According to DFT (r2SCAN), FrAm(SO₄)₂ (P1̄, no. 2) has an electron effective mass m* along a direction tilted 9° from the reciprocal axis a* of 39 m0 and a me* at 9° from b of 42 m0.
At the DFT (r2SCAN) level, LiBaAlF₆ (P2₁/c, no. 14) shows a me* along b of 0.53 m0, an electron effective mass m* along a direction tilted 7° from the reciprocal axis a* of 0.59 m0 and a me* (7° from [001]) of 0.65 m0.
At the r2SCAN+U level, cobalt metastannate (R3̄, no. 148) shows an in-plane electron effective mass m*ab of 0.28 m0 and an effective electron mass in the c direction of 0.31 m0.
According to r2SCAN+U, MnSnF₆ (R3̄, no. 148) has an in-plane electron effective mass m*ab of 0.65 m0 and an effective electron mass in the c direction of 0.60 m0.
According to r2SCAN+rVV10, AsI3 (P-31m) has an in-plane electron effective mass m*ab of 0.69 m0 and an effective electron mass in the c direction of 0.99 m0.
According to DFT (r2SCAN), Ca₂Mg(BO₃)₂ (C2/m, no. 12) has an electron mass 9° off the ab-plane normal of 0.79 m0, a me* along b of 1.1 m0 and an electron effective mass in a direction tilted 9 degrees from the a axis of 1.2 m0.
According to r2SCAN+rVV10, Ba₃AlAs₃ (Cmce, no. 64) has an effective electron mass in the c direction of 0.47 m0, an electron mass parallel to the a-axis of 0.94 m0 and a me* along b of 0.99 m0.
At the r2SCAN+rVV10 level, C₁₆H₂₈Cu₄I₄N₄O₂S₂ (P1̄, no. 2) shows a me* (16° from [001]) of 1.3 m0, an electron effective mass m* along a direction tilted 13° from the reciprocal axis a* of 2.6 m0 and an electron effective mass at 29° from [11̄1̄] of 4.5 m0.
At the r2SCAN+rVV10 level, Cs₂PbZn₂Se₄ (C2/m, no. 12) shows an electron effective mass in a direction tilted 7 degrees from the a axis of 0.20 m0, a me* along b of 0.99 m0 and an electron mass 7° off the ab-plane normal of 3.3 m0.
At the r2SCAN+rVV10 level, P2O3 (P21/c) shows an electron effective mass in a direction tilted 19 degrees from the a axis of 1.6 m0, an electron mass 19° off the ab-plane normal of 2.3 m0 and a me* along b of 3.4 m0.
According to DFT (r2SCAN), LiNpS₂ (I4₁/amd, no. 141) has an in-plane electron effective mass m*ab of 0.54 m0 and an effective electron mass in the c direction of 1.0 m0.
According to r2SCAN+U, Ba₂PrUO₆ (I4/m, no. 87) has an in-plane electron effective mass m*ab of 2.6 m0 and an effective electron mass in the c direction of 1.9 m0.
At the DFT (r2SCAN) level, Cs₃Mn₂H₉ (P6₃/mmc, no. 194) shows an in-plane electron effective mass m*ab of 8.9 m0 and an effective electron mass in the c direction of 2.1 m0.
At the r2SCAN+rVV10 level, Y3Ag3ZrTe8 (R-3m) shows an in-plane electron effective mass m*ab of 0.76 m0 and an effective electron mass in the c direction of 0.51 m0.
According to DFT (r2SCAN), AgBi₂Se₃F (P2₁/m, no. 11) has a me* along b of 0.13 m0, an electron effective mass at 6° from [101̄] of 0.25 m0 and an electron effective mass at 27° from [101] of 0.86 m0.
At the r2SCAN+rVV10 level, NaBaP (P6̄2m, no. 189) shows an in-plane electron effective mass m*ab of 0.76 m0 and an effective electron mass in the c direction of 0.24 m0.
At the DFT (r2SCAN) level, CsK₂AlO₃ (C2/m, no. 12) shows an electron effective mass at 17° from [101] of 0.41 m0, a me* along b of 0.43 m0 and an electron effective mass at 18° from [101̄] of 0.49 m0.
According to DFT (r2SCAN), LiSr₃TaO₆ (R3̄c, no. 167) has an in-plane electron effective mass m*ab of 1.5 m0 and an effective electron mass in the c direction of 0.77 m0.
At the r2SCAN+rVV10 level, RbAu₃S₂ (P3̄m1, no. 164) shows an in-plane electron effective mass m*ab of 0.35 m0 and an effective electron mass in the c direction of 0.47 m0.
At the r2SCAN+U level, K₂V₂O₅ (C2/m, no. 12) shows a me* along b of 1.1 m0 and a me* (3° from [001]) of 20 m0.
According to r2SCAN+rVV10, C13H13N3OS (P21) has a conduction-band effective mass along the [101] axis of 2.7 m0, a me* along b of 3.3 m0 and an electron effective mass at 18° from [101̄] of 4.0 m0.
At the DFT (r2SCAN) level, TlPm(SO4)2 (C2/m) shows a me* along b of 0.59 m0, an electron mass 14° off the ab-plane normal of 0.94 m0 and an electron effective mass in a direction tilted 14 degrees from the a axis of 1.7 m0.
According to DFT (r2SCAN), Fr₂HfTe₃O₁₂ (R3̄m, no. 166) has an in-plane electron effective mass m*ab of 0.43 m0 and an effective electron mass in the c direction of 0.38 m0.
At the r2SCAN+rVV10 level, AgRuH₂Cl₈ (P1̄, no. 2) shows an electron effective mass at 4° from [110] of 1.8 m0, an electron effective mass at 6° from [11̄0] of 6.3 m0 and an electron mass 2° off the ab-plane normal of 22 m0.